r²SCAN predicts that La2Cu3Ga6 in P-62m has a N(E) within ~0.4 eV of E_F of 0.479 states/eV per atom.

HISS gives orthorhombic ZrNb2Co4Ge4 in Immm a N(E) within ~0.4 eV of E_F of 0.345 states/eV per atom.

rVV10 gives an O_i^{0} center in orthorhombic NbMoS2Se2 in Pmm2 (cell size N_atoms = 24) a N(E) within ~0.4 eV of E_F of 0.503 states/eV per atom.

GFN1-xTB (tight binding) predicts that a V_Ge^{0} center (site 11 of 11) in triclinic ordered Sn0.0625Ge0.6875Si0.25 in P1 (cell size N_atoms = 32) has a N(E) within ~0.4 eV of E_F of 0.261 states/eV per atom.

TPSS gives Mo3Si5C8 in R3m a N(E) within ~0.4 eV of E_F of 0.359 states/eV per atom.

r²SCAN predicts that hexagonal CrCo3 in P6_3/mmc has a N(E) within ~0.4 eV of E_F of 1.541 states/eV per atom, a spin polarisation near the Fermi level of -6.96 % and a maximum atom-resolved spin moment of 1.966 Bohr magnetons.

HSE gives a neutral Al vacancy in HfAuAl in P-6m2 (36-atom cell) (remark: doubtful) a N(E) within ~0.4 eV of E_F of 0.404 states/eV per atom.

HISS predicts that a V_Ca^{0} center in hexagonal CaCu2Ga3 in P6/mmm (cell size N_atoms = 36) has a N(E) within ~0.4 eV of E_F of 0.240 states/eV per atom.